First-principles data

According to PBEsol, a Li-on-Fe substitution in FeSO4 (iron(II) sulphate) (space group Pnma, no. 62) (site fraction 1/8) has a M_tot per cell of 29 μB and a highest spin magnetic moment among all atomic sites of 3.539 μB.

According to PBEsol, a neutral O vacancy defect (site 1 of 2) in Zn3K2O4 (space group C2/c, no. 15) (36 atoms per supercell, pure elements as reference) has a formation energy of 3.75 eV.

According to HSE06, ordered Hf0.5Zr1.5Ni2GaSb (space group C2, no. 5) has an enthalpy of formation of -0.83 eV atom⁻¹.

According to PBEsol, a Ca-on-In substitution in L12 InPt3 (site fraction 1/8) (remark: doubtful) has an energy of substitution of -0.69 eV.

At the SCAN+rVV10 level, a neutral B interstitial in T2-Ta5B2Si (space group I4/mcm) (32-atom cell, from the pure elements) (remark: doubtful: it includes the strain energy of another functional's geometry) shows a formation energy of 1.82 eV.

At the LDA level, a (001)-oriented film of ZrCr2S4 (~11 Å thick, indexed on the ordered crystal's axes, outermost S replaced by Se) shows a magnetization M of 0.35 μB per atom.

According to r2SCAN+D4, CuFr2F5 (space group P4/mmm, no. 123) has a density of electronic states g(E) within roughly 0.4 eV on either side of the Fermi level of 0.246 states/eV per atom and a spin polarisation in the vicinity of the Fermi level of 48.73 %.

According to LDA, a Zn-on-Ag substitution (next to 12 Ag) in Ag4Pt (space group R-3m, no. 166) (site fraction 1/28) has a density of electronic states g(E) within roughly 0.4 eV on either side of the Fermi level of 0.342 states/eV per atom.

According to HISS, the (110) surface of KNaPdSe2 (space group Cmc21) (14.3 Å film) has a calculated minimum vertical band gap of 0.189 eV.

At the r2SCAN+SOC level, the (10-10) surface of CrTl2NaCl6 (space group P-3m1, no. 164) (6.0 Å thick) shows a valence band maximum below the vacuum level of 6.51 eV.

According to LDA, the (100) surface of Hg2CdSeTe2 (space group Imm2, no. 44) (11.3 Å thick) has a conduction band minimum below the vacuum level of 4.67 eV.

According to PBEsol, Pd5YMgP2 (space group P4/mmm, no. 123) has a compression modulus of 152 GPa.

According to PET-OMAD-S (machine-learned potential), a neutral Ag vacancy defect in AgMg3Ba2 (space group R-3m, no. 166) (24 atoms per supercell, pure elements as reference) has a formation energy of 0.75 eV.

At the rMS-RPBEl level, a Sn-on-Al substitution (15-fold site) in Al2CrNb3C2 (space group P3m1, no. 156) (site fraction 1/8) shows a density of electronic states g(E) within roughly 0.4 eV on either side of the Fermi level of 0.504 states/eV per atom.

At the PBEsol level, a neutral Sr-on-Ca antisite (next to 3 Ca, 1 Sr and 12 Zn) in SrCa3Zn8 (space group P3m1) (36-atom cell, from the pure elements) shows a formation energy of 0.34 eV.

At the N12-SX level, the (010) surface of ZnMg2O3 (space group Cmmm, no. 65) (6.4 Å thick) shows a calculated bandgap of 2.89 eV.

According to r2SCAN, neutral Mg on the Mo site in Mo2MgSi2 (space group P4/mbm, no. 127) (30 atoms/cell) has a density of electronic states g(E) within roughly 0.4 eV on either side of the Fermi level of 0.238 states/eV per atom.

According to HSE06, an Ag-on-Zn substitution in Zn2YBaGe2 (space group P6_3/mmc, no. 194) (site fraction 1/12) (remark: doubtful: it includes the strain energy of another functional's geometry) has an energy of substitution of 0.05 eV.

According to r2SCAN, a Ti-on-W substitution in wolframite-type magnesium wolframate (site fraction 1/8) has a M_tot per cell of 2 μB and a highest spin magnetic moment among all atomic sites of 0.788 μB.

At the PBEsol+SOC level, Mn3NaO6 (space group C2/m, no. 12) shows a highest spin magnetic moment among all atomic sites of 2.516 μB and a magnitude of the largest atomic orbital magnetic moment of 0.009 μB.

According to optB88-vdW, a S-on-I substitution in PbFCl-type BaFI (doped with 12.5% sulfur) has a calculated largest gap near EF of 3.738 eV and a calculated HOMO-LUMO energy gap ΔEHL of 0.391 eV.

According to rVV10, a neutral Cr vacancy defect in CrS2 (chromium disulfide) (space group R3m, no. 160) (supercell of 48 atoms, under sulfur-rich conditions) has a formation energy of 3.22 eV.

At the HSE06 level, the (100) surface of AuCo2Hf2 (space group P4/mbm, no. 127) (10.4 Å thick) shows a density of electronic states g(E) within roughly 0.2 eV on either side of the Fermi level of 0.749 states/eV per atom.

At the PET-OMat-S (machine-learned potential) level, a neutral N self-interstitial in Mo5VTi2N4 (space group Pmm2, no. 25) (24 atoms per supercell, pure elements as reference) shows a formation energy of -2.82 eV.

At the r2SCAN level, Pb substituting for Ag in Mg8LaAg4 (space group I4/mmm) (12.5% Pb) shows a lattice parameter a of 9.960 angstrom, a c of 5.681 angstrom, a mean distance between the dopant and its 10 nearest neighbours of 3.037 angstrom and an atomic volume change ΔΩ/Ω0 of 2.378 %.

At the vdW-DF-C09 level, a neutral Y vacancy in Y2NiAl4Si2 (space group I4/mmm) (36-atom cell) shows a density of electronic states g(E) within roughly 0.4 eV on either side of the Fermi level of 0.333 states/eV per atom.

At the r2SCAN level, the (110) surface of Hf3CuC (space group Cmcm) (12.6 Å film) shows a work function φ of 3.17 eV.

According to r2SCAN, Mo5Ta (space group P-3m1, no. 164) has a density of electronic states g(E) within roughly 0.2 eV on either side of the Fermi level of 0.502 states/eV per atom.

According to HSE06, a (100)-oriented film of ZnRuBaP (~8 Å thick, indexed on the ordered crystal's axes, outermost Ru replaced by Fe) has a magnetization M of 0.28 μB per atom.

At the r2SCAN level, a Si-on-Al substitution (site 2 of 5) in Al10WNb (space group P312, no. 149) (site fraction 1/40) shows a density of electronic states g(E) within roughly 0.4 eV on either side of the Fermi level of 0.272 states/eV per atom.

According to LDA, a S-on-Se substitution (site 1 of 2) in Ge5Se6 (space group C2/m, no. 12) (doped with 5.56% sulfur) has a density of electronic states g(E) within roughly 0.4 eV on either side of the Fermi level of 0.414 states/eV per atom.

At the r2SCAN level, an In-on-Sc substitution (6-fold site) in Sc8C3NS3 (space group R-3m, no. 166) (site fraction 1/16) shows an energy of substitution of 4.01 eV.